* ZnO–Zn<sub>0.875</sub>Mg<sub>0.125</sub>O heterointerface grown on ZnO(0001): HSE06 + SOC conduction band offset (Zn0.875Mg0.125O relative to ZnO) 0.167 eV, theoretical E<sub>g</sub>(ZnO) 2.47 eV, theoretical E<sub>g</sub>(Zn0.875Mg0.125O) 2.74 eV